Simulation summary

When S_i in sulvanite-type Cu3TaS4 is calculated with HSE06 (remark: further charges may be stable), the transition level ε(+1/0) measured from the VBM is 0.32 eV, the transition level ε(+1/0) measured down from the CBM is 2.61 eV, the transition level ε(0/-2) measured from the VBM is 2.86 eV and the transition level ε(0/-2) measured down from the CBM is 0.06 eV. We ran r2SCAN with HSE06 band edges on Cr on Ga's site in Ga7BN8 (space group Cm) (site 4b at 0.34 0.24 0.17) and found that its transition level ε(0/-1) measured from the VBM is 3.03 eV and its transition level ε(0/-1) measured down from the CBM is 0.36 eV. When V_N in Zn4P6N12S (space group #217) is calculated with r2SCAN with HSE06 band edges (remark: further charges may be stable), the transition level ε(+3/+1) measured from the VBM is 0.34 eV, the transition level ε(+3/+1) measured down from the CBM is 5.48 eV, the transition level ε(+1/-1) measured from the VBM is 3.07 eV, the transition level ε(+1/-1) measured down from the CBM is 2.75 eV, the transition level ε(-1/-2) measured from the VBM is 5.45 eV and the transition level ε(-1/-2) measured down from the CBM is 0.38 eV. We ran r2SCAN with HSE06 band edges on Al on Ti's site in TiSnO4 (space group I41md) (remark: further charges may be stable) and found that its transition level ε(0/-1) measured from the VBM is 0.55 eV and its transition level ε(0/-1) measured down from the CBM is 2.88 eV. We ran r2SCAN+rVV10 with HSE06 band edges on Te_Zn in defect chalcopyrite ZnGa2Te4 and found that its transition level ε(-1/-2) measured from the VBM is 1.45 eV and its transition level ε(-1/-2) measured down from the CBM is 0.35 eV. When H_i in KBi4F13 (space group #82) is calculated with r2SCAN with HSE06 band edges, the transition level ε(+1/-1) measured from the VBM is 4.62 eV and the transition level ε(+1/-1) measured down from the CBM is 1.99 eV. When a vacancy of Be next to a vacancy of Be in wurtzite BeO (space group P63mc) is calculated with HSE06 (remark: v_Be–v_Be(-3) may not be converged; v_Be–v_Be can rearrange into a lower defect), the transition level ε(-2/-3) measured from the VBM is 2.89 eV and the transition level ε(-2/-3) measured down from the CBM is 6.69 eV. We ran r2SCAN with HSE06 band edges on S_i in ordered MgSe0.2S0.8 (space group #139) and found that its transition level ε(+2/+1) measured from the VBM is 0.23 eV, its transition level ε(+2/+1) measured down from the CBM is 3.29 eV, its transition level ε(+1/0) measured from the VBM is 0.81 eV and its transition level ε(+1/0) measured down from the CBM is 2.71 eV. We ran HSE06 on Mg_i in ordered MgTe0.5Se0.5 (space group #8) (remark: further charges may be stable) and found that its transition level ε(+2/+1) measured from the VBM is 2.32 eV and its transition level ε(+2/+1) measured down from the CBM is 0.69 eV. When V_S in IrPS (space group #198) is calculated with HSE06, the transition level ε(-1/-2) measured from the VBM is 2.56 eV and the transition level ε(-1/-2) measured down from the CBM is 0.15 eV. We ran r2SCAN+rVV10 with HSE06 band edges on O_Se in Bi4(P2Se6)3 (space group #2) (site multiplicity 2, Wyckoff letter i, coordinates 0.17, 0.78, 0.3) and found that its transition level ε(+1/0) measured from the VBM is 0.10 eV and its transition level ε(+1/0) measured down from the CBM is 1.95 eV. When N on O's site in GaAl7O12 (space group R-3) (site 18f at 0.0 0.16 0.25) is calculated with r2SCAN with HSE06 band edges, the transition level ε(+3/+2) measured from the VBM is 0.76 eV, the transition level ε(+3/+2) measured down from the CBM is 6.64 eV, the transition level ε(+2/+1) measured from the VBM is 1.26 eV, the transition level ε(+2/+1) measured down from the CBM is 6.14 eV, the transition level ε(+1/0) measured from the VBM is 1.27 eV and the transition level ε(+1/0) measured down from the CBM is 6.13 eV. We ran r2SCAN+rVV10 with HSE06 band edges on Mg_Cu in ordered CuGaTe1.5S0.5 (space group #5) and found that its transition level ε(+1/0) measured from the VBM is 1.47 eV and its transition level ε(+1/0) measured down from the CBM is 0.01 eV. We ran HSE06 on a nearest-neighbor Na_Zn–V_Zn pair in zinc-blende ZnS (remark: the host may rearrange around Na_Zn–v_Zn(0); Na_Zn–v_Zn can rearrange into a lower defect) and found that its transition level ε(0/-1) measured from the VBM is 0.43 eV and its transition level ε(0/-1) measured down from the CBM is 2.94 eV. When Sr on Ga's site in Sr3Ga2O6 (space group I4/mmm) is calculated with HSE06, the transition level ε(+1/-1) measured from the VBM is 0.91 eV and the transition level ε(+1/-1) measured down from the CBM is 1.94 eV. We ran HSE06 on P on Si's site in Si2SeS3 (space group Cm) and found that its transition level ε(+1/0) measured from the VBM is 1.89 eV, its transition level ε(+1/0) measured down from the CBM is 1.60 eV, its transition level ε(0/-1) measured from the VBM is 2.22 eV and its transition level ε(0/-1) measured down from the CBM is 1.27 eV. We ran r2SCAN with HSE06 band edges on Nd_Ca in Ca2PdO4 (space group #55) (remark: further charges may be stable; 4f levels left out) and found that its transition level ε(+1/0) measured from the VBM is 1.70 eV and its transition level ε(+1/0) measured down from the CBM is 0.74 eV. We ran HSE06 on N_O in Bi2MgO4 (space group #12) (site multiplicity 4, Wyckoff letter i, coordinates 0.17, 0, 0.81) and found that its transition level ε(+3/+2) measured from the VBM is 1.22 eV and its transition level ε(+3/+2) measured down from the CBM is 2.01 eV. When N_Se in Zn3Se2S (space group #9) (Wyck. 4a, frac. coords. 0.38 0.08 0.13) is calculated with r2SCAN with HSE06 band edges, the transition level ε(0/-1) measured from the VBM is 0.09 eV and the transition level ε(0/-1) measured down from the CBM is 2.59 eV. When Cu_i in β-B2O3 (space group #36) is calculated with r2SCAN with HSE06 band edges (remark: further charges may be stable), the transition level ε(+2/+1) measured from the VBM is 2.21 eV, the transition level ε(+2/+1) measured down from the CBM is 8.43 eV, the transition level ε(+1/-1) measured from the VBM is 6.79 eV and the transition level ε(+1/-1) measured down from the CBM is 3.85 eV. When In_Se in In2TeSe4 (space group #87) is calculated with r2SCAN+rVV10 with HSE06 band edges, the transition level ε(+3/+2) measured from the VBM is 0.64 eV, the transition level ε(+3/+2) measured down from the CBM is 1.41 eV, the transition level ε(+2/+1) measured from the VBM is 0.72 eV and the transition level ε(+2/+1) measured down from the CBM is 1.33 eV. When N_O in SrCu2O4 (space group #88) is calculated with HSE06, the transition level ε(+2/+1) measured from the VBM is 0.69 eV, the transition level ε(+2/+1) measured down from the CBM is 1.62 eV, the transition level ε(+1/0) measured from the VBM is 1.50 eV and the transition level ε(+1/0) measured down from the CBM is 0.81 eV. When Te vacancy in Sr3TeS2 (space group Immm) is calculated with DD-RSH-CAM (remark: further charges may be stable), the transition level ε(+2/+1) measured from the VBM is 1.48 eV, the transition level ε(+2/+1) measured down from the CBM is 1.78 eV, the transition level ε(+1/0) measured from the VBM is 2.56 eV and the transition level ε(+1/0) measured down from the CBM is 0.71 eV. When a nearest-neighbor Au_Si–Na_i pair in diamond cubic Si is calculated with r²SCAN, the transition level ε(+1/0) measured from the VBM is 0.15 eV, the transition level ε(0/-1) measured from the VBM is 0.58 eV and the transition level ε(-1/-2) measured from the VBM is 0.93 eV. We ran PBE0 on a nearest-neighbor F_O–S_O pair in beta-Ga2O3 (space group #12) and found that its transition level ε(+3/+1) measured from the VBM is 1.63 eV. When Cu vacancy in stannite Cu2CdSiTe4 (space group I-42m) is calculated with DD-RSH-CAM, the transition level ε(0/-1) measured from the VBM is 0.04 eV and the transition level ε(0/-1) measured down from the CBM is 1.47 eV. We ran HSE06 on Al_Mg in CaAl2Si2-type BaMg2As2 and found that its transition level ε(+1/0) measured from the VBM is 1.64 eV and its transition level ε(+1/0) measured down from the CBM is 0.03 eV. When a substitutional dysprosium impurity at the platinum site in Mg2O8Pt3 (space group #12) (site 4h at 0 0.25 0.5) is calculated with HSE06 (remark: further charges may be stable; 4f levels left out), the transition level ε(0/-1) measured from the VBM is 0.48 eV and the transition level ε(0/-1) measured down from the CBM is 2.56 eV. We ran PBE0 on Hf on Y's site next to interstitial O in cubic Y2O3 (space group Ia-3) and found that its transition level ε(+2/+1) measured from the VBM is 0.79 eV, its transition level ε(+1/-1) measured from the VBM is 2.23 eV and its transition level ε(-1/-2) measured from the VBM is 5.98 eV. We ran HSE06 on Ca on Zr's site next to Ti on Zr's site in monoclinic ZrO2 (space group P21/c) (remark: the host may rearrange around Ca_Zr–Ti_Zr(0)) and found that its transition level ε(0/-2) measured from the VBM is 1.34 eV and its transition level ε(0/-2) measured down from the CBM is 3.87 eV. We ran HSE06 on N_O in ferroelectric orthorhombic HfO2 (Wyck. 4a, frac. coords. 0.13 0.43 0.36) (remark: further charges may be stable) and found that its transition level ε(0/-1) measured from the VBM is 2.29 eV and its transition level ε(0/-1) measured down from the CBM is 3.79 eV. When Fe_Al in α-Al2O3 is calculated with HSE06, the transition level ε(+2/+1) measured from the VBM is 0.58 eV, the transition level ε(+2/+1) measured down from the CBM is 7.53 eV, the transition level ε(+1/0) measured from the VBM is 1.11 eV, the transition level ε(+1/0) measured down from the CBM is 7.00 eV, the transition level ε(0/-1) measured from the VBM is 4.26 eV and the transition level ε(0/-1) measured down from the CBM is 3.85 eV.